Computed values

We ran r²SCAN ΔSCF on r²SCAN+rVV10 geometries on a surface Hf atom (bonded to 6 O, and to N of the adsorbate; 1.8 Å below the adsorbate-free surface's top heavy atom; one of 2 alike) beside reacted Hf(NMe2)4 (split into C6H18HfN3 (on Hf and O) and C2H7N (with H from the slab, with no bond to the surface)) on hydroxyl-covered monoclinic HfO₂(-111) with OH densities of 2.3 nm⁻² (terminal) and 2.3 nm⁻² (bridging) (0.76 nm⁻² coverage) (remark: its lab check passed, but had no case like this; its calibration, in a metal, may not carry over; other products may be lower; less sure for a transition metal in a compound) and found that its core-level Hf 4f7/2 binding energy (from the vacuum level of the adsorbate-free surface, calibrated to one measured line) is 21.29 eV.